baddeleyite-type HfO2, titanium–nitrogen defect pair (Ti_Hf–N_i), μ_tot(q = +1) = 0 μB, μ_tot(q = 0) = 1 μB, q = 0 in a metastable atomic configuration
functional: HSE06
remark: one charge is never the lowest (negative U)
ε(+1/0) − Ev: 3.58 eV
Ec − ε(+1/0): 2.14 eV

alpha-quartz SiO2 (P3_221), aluminum–aluminum defect pair (Al_Si–Al_Si), most stable configuration of each charge state
functional: HSE06
remark: not checked against measurements
V_rel (q = 0): 27.0 Å^3
rate of change of formation energy with (001) in-plane biaxial tensile strain at charge 0: -146 meV/%
strain sensitivity of the defect formation energy under [100] uniaxial tensile stress, signed minimum over orientations (q = 0): -93 meV/%
dE_f/dε for uniaxial stress ∥ [100] (ε > 0 in tension, q = 0, max. over orientations): -28 meV/%